He migration by the interstitial mechanism in Mo3Si in Pm-3n was studied in r2SCAN + harmonic transition-state theory (remark: not checked against measurements; most of the impurity would be trapped at vacancies, so a measured diffusivity would be lower), where its base-10 logarithm of the diffusivity D (m²/s) at 100 °C equals -10.1, its base-10 logarithm of the diffusivity D (m²/s) at 400 °C equals -8.5, its base-10 logarithm of the diffusivity D (m²/s) at 800 °C equals -7.8, its activation energy for diffusion from the Arrhenius slope at 400 °C equals 0.25 eV and its log₁₀ of the diffusivity prefactor in m²/s at 400 °C equals -6.6. Within RPBE + harmonic transition-state theory on rescaled r2SCAN geometries and vibrations, H migration by the interstitial mechanism in Ti5Si3 in P63/mcm (no tunneling, in the fastest direction, along [001]) (remark: not checked against measurements) is found to have a base-10 logarithm of the diffusivity D (m²/s) at 100 °C of -11.1, a base-10 logarithm of the diffusivity D (m²/s) at 400 °C of -9.0, a base-10 logarithm of the diffusivity D (m²/s) at 800 °C of -8.0, an activation energy for diffusion from the Arrhenius slope at 400 °C of 0.35 eV and a log₁₀ of the diffusivity prefactor in m²/s at 400 °C of -6.3. Br migration by the interstitial mechanism in IrAl in Pm-3m was studied in PBEsol + harmonic transition-state theory on rescaled r2SCAN geometries and vibrations (remark: not checked against measurements; the real crystal is probably full of vacancies, unlike this ideal one; the small cell strains the interstitial, raising its energy; the small cell strains the saddle, raising its energy; the path seems to pass a lower site, so the real barrier is higher; most of the impurity would be trapped at vacancies, so a measured diffusivity would be lower), where its base-10 logarithm of the diffusivity D (m²/s) at 100 °C equals -21.3, its base-10 logarithm of the diffusivity D (m²/s) at 400 °C equals -15.1, its base-10 logarithm of the diffusivity D (m²/s) at 800 °C equals -12.3, its activation energy for diffusion from the Arrhenius slope at 400 °C equals 1.03 eV and its log₁₀ of the diffusivity prefactor in m²/s at 400 °C equals -7.4. Within PBEsol + harmonic transition-state theory on rescaled r2SCAN geometries and vibrations, an additional C atom in a-Ta2N (averaged over cells, tunneling neglected) (remark: not checked against measurements; a most stable site has a host atom moved to another place, and a lower one may have been missed; an unconverged hop may be higher; for H in metallic glasses such barriers are mostly above the measured ones; a learned potential made the glass; may be off by several orders of magnitude) is found to have a decimal logarithm of diffusivity D in m²·s⁻¹ at T = 25 °C of -51.4, a decimal logarithm of diffusivity D in m²·s⁻¹ at T = 100 °C of -42.4 and a decimal logarithm of diffusivity D in m²·s⁻¹ at T = 400 °C of -26.4. C migration by the interstitial mechanism in Re in P63/mmc (in the slowest direction, along [001]) was studied in RPBE + harmonic transition-state theory on rescaled r2SCAN geometries and vibrations (remark: the same calculation in r2SCAN missed its lab check on diffusivities), where its base-10 logarithm of the diffusivity D (m²/s) at 100 °C equals -42.1, its base-10 logarithm of the diffusivity D (m²/s) at 400 °C equals -25.9, its base-10 logarithm of the diffusivity D (m²/s) at 800 °C equals -18.4, its activation energy for diffusion from the Arrhenius slope at 400 °C equals 2.69 eV and its log₁₀ of the diffusivity prefactor in m²/s at 400 °C equals -5.8. Br hopping between interstitial positions in NTi2 in P4_2/mnm (along [001], the fastest diffusion direction) was studied in RPBE + harmonic transition-state theory on rescaled r2SCAN geometries and vibrations (remark: not checked against measurements; the small cell strains the saddle, raising its energy; one saddle of the network is mostly a move of host atoms, with an assumed prefactor; rough, as the barrier is comparable to kT), where its base-10 logarithm of the diffusivity D (m²/s) at 100 °C equals -8.7, its base-10 logarithm of the diffusivity D (m²/s) at 400 °C equals -8.2, its base-10 logarithm of the diffusivity D (m²/s) at 800 °C equals -7.9, its activation energy for diffusion from the Arrhenius slope at 400 °C equals 0.09 eV and its log₁₀ of the diffusivity prefactor in m²/s at 400 °C equals -7.5. Within r2SCAN + harmonic transition-state theory, an extra F atom in amorphous Ta50Si20N30 (mean over cells, no tunneling) (remark: not checked against measurements; a most stable site has a host atom moved to another place, and a lower one may have been missed; the glass itself settled at a site, which makes this unsure; for H in metallic glasses such barriers are mostly above the measured ones; a learned potential made the glass; may be off by several orders of magnitude) is found to have a decimal logarithm of diffusivity D in m²·s⁻¹ at T = 25 °C of -49.1, a decimal logarithm of diffusivity D in m²·s⁻¹ at T = 100 °C of -40.6 and a decimal logarithm of diffusivity D in m²·s⁻¹ at T = 400 °C of -25.6. Within r2SCAN+rVV10 + harmonic transition-state theory on rescaled r2SCAN geometries and vibrations, F hopping between interstitial positions in CTa2 in P-3m1 (slowest direction, parallel to [001]) (remark: not checked against measurements; one saddle of the network is mostly a move of host atoms, with an assumed prefactor) is found to have a base-10 logarithm of the diffusivity D (m²/s) at 100 °C of -76.9, a base-10 logarithm of the diffusivity D (m²/s) at 400 °C of -44.9, a base-10 logarithm of the diffusivity D (m²/s) at 800 °C of -30.1, an activation energy for diffusion from the Arrhenius slope at 400 °C of 5.32 eV and a log₁₀ of the diffusivity prefactor in m²/s at 400 °C of -5.1. Within r2SCAN+rVV10 + harmonic transition-state theory on rescaled r2SCAN geometries and vibrations, Br hopping between interstitial positions in IrSi in Pnma (Br on the Si site with that Si atom displaced, slowest direction, along [001]) (remark: not checked against measurements; the lowest interstitial has a host atom off its site, which may take a high barrier to reach; the small cell strains the interstitial, raising its energy; the small cell strains the saddle, raising its energy; most of the impurity would be trapped at vacancies, so a measured diffusivity would be lower) is found to have a base-10 logarithm of the diffusivity D (m²/s) at 100 °C of -29.0, a base-10 logarithm of the diffusivity D (m²/s) at 400 °C of -19.4, a base-10 logarithm of the diffusivity D (m²/s) at 800 °C of -15.0, an activation energy for diffusion from the Arrhenius slope at 400 °C of 1.59 eV and a log₁₀ of the diffusivity prefactor in m²/s at 400 °C of -7.5. an additional Cl atom in a-W2C (averaged over cells, tunneling neglected) was studied in PBEsol + harmonic transition-state theory on rescaled r2SCAN geometries and vibrations (remark: not checked against measurements; the glass itself settled at a saddle, which makes this unsure; a most stable site has a host atom moved to another place, and a lower one may have been missed; mostly host atoms move at a saddle, so the prefactor is poor; a site's energy may be too low, if the glass itself settled; for H in metallic glasses such barriers are mostly above the measured ones; a learned potential made the glass; may be off by several orders of magnitude), where its decimal logarithm of diffusivity D in m²·s⁻¹ at T = 25 °C equals -67.3, its decimal logarithm of diffusivity D in m²·s⁻¹ at T = 100 °C equals -55.2 and its decimal logarithm of diffusivity D in m²·s⁻¹ at T = 400 °C equals -33.7. He migration by the interstitial mechanism in Co in P63/mmc (ferromagnetic, in the fastest direction, along [001]) was studied in r2SCAN + harmonic transition-state theory on rescaled RPBE geometries and vibrations (remark: not checked against measurements; rough, as the barrier is comparable to kT; this functional tends to overestimate metals' moments; most of the impurity would be trapped at vacancies, so a measured diffusivity would be lower), where its base-10 logarithm of the diffusivity D (m²/s) at 100 °C equals -8.1, its base-10 logarithm of the diffusivity D (m²/s) at 400 °C equals -7.7, its base-10 logarithm of the diffusivity D (m²/s) at 800 °C equals -7.5, its activation energy for diffusion from the Arrhenius slope at 400 °C equals 0.07 eV and its log₁₀ of the diffusivity prefactor in m²/s at 400 °C equals -7.2. an extra C atom in amorphous TiSi (mean over cells, no tunneling) was studied in PBEsol + harmonic transition-state theory on rescaled r2SCAN geometries and vibrations (remark: not checked against measurements; a site's energy may be too low, if the glass itself settled; a most stable site has a host atom moved to another place, and a lower one may have been missed; for H in metallic glasses such barriers are mostly above the measured ones; a learned potential made the glass; may be off by several orders of magnitude), where its decimal logarithm of diffusivity D in m²·s⁻¹ at T = 25 °C equals -44.1, its decimal logarithm of diffusivity D in m²·s⁻¹ at T = 100 °C equals -36.6 and its decimal logarithm of diffusivity D in m²·s⁻¹ at T = 400 °C equals -23.2. C migration by the interstitial mechanism in Au in Fm-3m was studied in PBEsol + harmonic transition-state theory on rescaled r2SCAN geometries and vibrations (remark: the same calculation in r2SCAN missed its lab check on diffusivities), where its base-10 logarithm of the diffusivity D (m²/s) at 100 °C equals -14.0, its base-10 logarithm of the diffusivity D (m²/s) at 400 °C equals -10.5, its base-10 logarithm of the diffusivity D (m²/s) at 800 °C equals -8.9, its activation energy for diffusion from the Arrhenius slope at 400 °C equals 0.58 eV and its log₁₀ of the diffusivity prefactor in m²/s at 400 °C equals -6.2. P hopping between interstitial positions in AlOs in Pm-3m was studied in r2SCAN + harmonic transition-state theory (remark: not checked against measurements; most of the impurity would be trapped at vacancies, so a measured diffusivity would be lower), where its base-10 logarithm of the diffusivity D (m²/s) at 100 °C equals -13.5, its base-10 logarithm of the diffusivity D (m²/s) at 400 °C equals -10.2, its base-10 logarithm of the diffusivity D (m²/s) at 800 °C equals -8.7, its activation energy for diffusion from the Arrhenius slope at 400 °C equals 0.55 eV and its log₁₀ of the diffusivity prefactor in m²/s at 400 °C equals -6.1. O migration by the interstitial mechanism in ZrSi2 in Cmcm (in the slowest direction, along [010]) was studied in PBEsol + harmonic transition-state theory on rescaled r2SCAN geometries and vibrations (remark: not checked against measurements; an unconverged hop may be higher; most of the impurity would be trapped at vacancies, so a measured diffusivity would be lower), where its base-10 logarithm of the diffusivity D (m²/s) at 100 °C equals -22.0, its base-10 logarithm of the diffusivity D (m²/s) at 400 °C equals -15.1, its base-10 logarithm of the diffusivity D (m²/s) at 800 °C equals -11.9, its activation energy for diffusion from the Arrhenius slope at 400 °C equals 1.15 eV and its log₁₀ of the diffusivity prefactor in m²/s at 400 °C equals -6.5. P hopping between interstitial positions in Al3Ni2 in P-3m1 (P on the Al site with that Al atom displaced, slowest direction, along [001]) was studied in r2SCAN + harmonic transition-state theory (remark: not checked against measurements; one saddle of the network is mostly a move of host atoms, with an assumed prefactor; most of the impurity would be trapped at vacancies, so a measured diffusivity would be lower), where its base-10 logarithm of the diffusivity D (m²/s) at 100 °C equals -43.5, its base-10 logarithm of the diffusivity D (m²/s) at 400 °C equals -26.5, its base-10 logarithm of the diffusivity D (m²/s) at 800 °C equals -18.7, its activation energy for diffusion from the Arrhenius slope at 400 °C equals 2.81 eV and its log₁₀ of the diffusivity prefactor in m²/s at 400 °C equals -5.4. He hopping between interstitial positions in IrO2 in P4_2/mnm (slowest axis, ∥ (001) plane) was studied in PBEsol + harmonic transition-state theory on rescaled r2SCAN geometries and vibrations (remark: not checked against measurements; rough, as the barrier is comparable to kT), where its base-10 logarithm of the diffusivity D (m²/s) at 100 °C equals -27.8, its base-10 logarithm of the diffusivity D (m²/s) at 400 °C equals -18.4, its base-10 logarithm of the diffusivity D (m²/s) at 800 °C equals -14.0, its activation energy for diffusion from the Arrhenius slope at 400 °C equals 1.56 eV and its log₁₀ of the diffusivity prefactor in m²/s at 400 °C equals -6.7. Within RPBE + harmonic transition-state theory on rescaled r2SCAN geometries and vibrations, P migration by the interstitial mechanism in RuO2 in P42/mnm (in the fastest direction, within the (001) plane) (remark: not checked against measurements; run without spin, though r2SCAN would give the crystal moments; one saddle of the network is mostly a move of host atoms, with an assumed prefactor; a lower path may have been missed; most of the impurity would be trapped at vacancies, so a measured diffusivity would be lower) is found to have a base-10 logarithm of the diffusivity D (m²/s) at 100 °C of -30.5, a base-10 logarithm of the diffusivity D (m²/s) at 400 °C of -19.9, a base-10 logarithm of the diffusivity D (m²/s) at 800 °C of -15.1, an activation energy for diffusion from the Arrhenius slope at 400 °C of 1.75 eV and a log₁₀ of the diffusivity prefactor in m²/s at 400 °C of -6.8. Within PBEsol + harmonic transition-state theory on rescaled r2SCAN geometries and vibrations, P hopping between interstitial positions in CW in P-6m2 (P on the C site with that C atom displaced, slowest direction, along [001]) (remark: not checked against measurements; the small cell strains the interstitial, raising its energy; the small cell strains the saddle, raising its energy; the barrier within one plane is at rougher settings; one saddle of the network is mostly a move of host atoms, with an assumed prefactor; one hop wasn't confirmed by a DFT saddle, so a barrier may be higher; most of the impurity would be trapped at vacancies, so a measured diffusivity would be lower) is found to have a base-10 logarithm of the diffusivity D (m²/s) at 100 °C of -69.7, a base-10 logarithm of the diffusivity D (m²/s) at 400 °C of -41.6, a base-10 logarithm of the diffusivity D (m²/s) at 800 °C of -28.6, an activation energy for diffusion from the Arrhenius slope at 400 °C of 4.66 eV and a log₁₀ of the diffusivity prefactor in m²/s at 400 °C of -6.8. Within r2SCAN+rVV10 + harmonic transition-state theory on rescaled r2SCAN geometries and vibrations, C migration by the interstitial mechanism in W in Pm-3n (remark: the same calculation in r2SCAN missed its lab check on diffusivities) is found to have a base-10 logarithm of the diffusivity D (m²/s) at 100 °C of -17.6, a base-10 logarithm of the diffusivity D (m²/s) at 400 °C of -12.7, a base-10 logarithm of the diffusivity D (m²/s) at 800 °C of -10.4, an activation energy for diffusion from the Arrhenius slope at 400 °C of 0.81 eV and a log₁₀ of the diffusivity prefactor in m²/s at 400 °C of -6.6. I migration by the interstitial mechanism in PtAl2 in Fm-3m (at rest I takes a site of Pt and pushes that atom out) was studied in r2SCAN+rVV10 + harmonic transition-state theory on rescaled r2SCAN geometries and vibrations (remark: not checked against measurements; the lowest interstitial has a host atom off its site, which may take a high barrier to reach; in the undisturbed crystal it would dissolve less, bind to vacancies much more strongly and perhaps move faster), where its base-10 logarithm of the diffusivity D (m²/s) at 100 °C equals -41.2, its base-10 logarithm of the diffusivity D (m²/s) at 400 °C equals -25.6, its base-10 logarithm of the diffusivity D (m²/s) at 800 °C equals -18.5, its activation energy for diffusion from the Arrhenius slope at 400 °C equals 2.59 eV and its log₁₀ of the diffusivity prefactor in m²/s at 400 °C equals -6.3.